First-principles data

With r2SCAN meta-GGA, we obtain for a substitutional Ru impurity at the Hf site in hafnon (HfO4Si) (remark: the spin is unsure) a number of unpaired electrons (q = +2) of 2, a number of unpaired electrons (q = +1) of 3, a number of unpaired electrons (q = -1) of 5, a number of unpaired electrons (q = -4) of 0.0, a local magnetic moment on the Ru atom in charge state +2, within its PAW sphere of 1.27 Bohr magnetons and a local magnetic moment on the Ru atom in charge state +1, within its PAW sphere of 2.10 Bohr magnetons.
With rev-vdW-DF2//r2SCAN+rVV10, we obtain for the reaction SiH2Cl* → SiH2* + Cl* (decomposition of an adsorbed fragment; the group's Cl moves to a surface Si atom that is three or more bonds from its site, and its Si atom bonds to a surface Si atom that is two bonds from its site) at the two atoms of one dimer (Si-SiH2Cl and Si-Cl) on otherwise uncovered Si(001)-2×1 surface, one P atom buried just below the reacting site (2.36 nm² cell) (remark: r2SCAN+rVV10 missed its lab check on barriers; a state with two lone dangling bonds may have a lower, spin-polarized form) an E_a of 0.40 eV.
With HISS, we obtain for chlorine incorporated in place of oxygen in a low-density amorphous InGaZnO4 network (mass density 4.75 g/cm³) (at an O site originally bonded to Zn at 1.95 Å, Zn at 2.00 Å, Zn at 2.05 Å, In at 2.06 Å, Fermi level at the conduction band minimum, against ½Cl2 and ½O2) (remark: a learned potential made the glass; not checked against measurements; one site in one model; includes a lasting rearrangement of the glass) a formation energy of the defect in the +1 charge state of 1.78 eV and a formation energy of the defect in the -1 charge state of 1.63 eV.
Calculations on wurtzite Al0.67Sc0.33N in which Zn replaces 12.5% of the cations and 4.17% of the N sites are left vacant for charge compensation (stress-free, one quasi-random Al26Sc16Zn6N46 cell) with r2SCAN meta-GGA (remark: the same calculation in r2SCAN+rVV10 missed its lab check) yield a kt2 (electromechanical coupling) of 20.2 %.
With optB88-vdW//rev-vdW-DF2, we obtain for CH2C(O)CHC(CH2)O adsorbed on Ru(0001) precovered with 3.9 CO per nm² (1.02 nm² cell) (remark: the same calculation in rev-vdW-DF2 missed its lab check on clean surfaces) an energy of formation from CH4(g), H2O(g) and H2(g) of 3.86 eV and an adsorption energy penalty vs. the clean surface (positive = weaker binding) of 0.24 eV.
With B3LYP-D4/C-PCM, we obtain for the wet-etch step in which aqueous HF2⁻ breaks the Si-O bond of the SiO2 cluster model Si(OH)3-OSi(OH)3 (6 further explicit waters, etchant at 1 mol/L, associative path) (remark: this method missed its lab check) a ΔG at 25 °C from the lower to the upper of the two points defining the ωB97M-V barrier of 27.3 kJ mol⁻¹.
With ωB97M-V//ωB97X-D3(BJ), we obtain for HfOF2⁺ → F⁺ + HfOF in the gas phase (remark: not checked against measurements) a ΔE of dissociation at 0 K of 13.63 eV.
With transition-state theory on rev-vdW-DF2//r2SCAN+rVV10, we obtain for the reaction OH* + Si(OH)(OtBu)3 → C12H27O4Si* + H2O (Si(OH)(OtBu)3 = tris(tert-butoxy)(hydroxy)silane) on methylated amorphous SiO2 (a model of SiOCH), with 2.8 Si-CH3 and 1.4 OH per nm² (1.45 nm² cell, gas at 10 Pa) (remark: this method missed its lab check on sticking probabilities; one patch of a glass that a learned potential made; the slab may have a lower form; with estimated vibrations) a log10 of the first-order rate constant for reaction of the adsorbed species, in s⁻¹, at 250 °C of -1.4.
Calculations on an In atom (neighbours O at 2.05, 2.07, 2.19, 2.19 and 2.35 Å; nearest metal In at 3.21 Å; 2.08 Å from the defect) at an O vacancy (charge +2; the missing O was bonded to 1 In and 2 Ga; nearest metals In at 2.1 Å, Ga at 2.6 Å, Ga at 2.7 Å, Zn at 3.2 Å and In at 3.3 Å) in a-In–Ga–Zn–O with cation ratio In:Ga:Zn = 2:1:1 with LAK ΔSCF on r2SCAN geometries (remark: not checked against measurements; a learned potential made the glass; without the cell's charged background, about 0.2 eV higher per unit of positive charge) yield an In 3d XPS binding energy shift vs. the mean over In atoms in the defect-free film of 0.74 eV.
With DFT-LDA, we obtain for (Zn, Ta)-codoped w-GaN with Zn on 4.17% and Ta on 2.08% of cation sites (stress-free, one quasi-random Ga45Zn2TaN48 cell) (remark: not checked against measurements) a static dielectric tensor component ε_11 = ε_22 at constant strain (3 ∥ c) of 10.06 and an ε_∥(0) for E ∥ c at fixed strain of 11.23.
Calculations on antiperovskite CSc3Tl (r2SCAN structure) with r2SCAN + Boltzmann transport with a constant relaxation time (remark: this method missed its lab check on Hall coefficients for a constant mean free path; its Fermi surface is small, so slight doping could change this greatly) yield an ordinary low-field Hall coefficient R_H at 295 K (negative for electrons) of -127 ×10⁻¹⁰ m³/C.
Calculations on tetragonal (P42/nmc) HfO2 with Si on 6.25% of the cation sites (clamped to the polar phase's (001) plane at +2% biaxial strain, in its own lowest orientation, one quasi-random Hf30Si2O64 cell) with DFT-LDA (remark: not checked against measurements; the tetragonal cell is distorted, and is tetragonal only on average) yield a calculated energy gap (counting any defect levels) of 4.37 eV.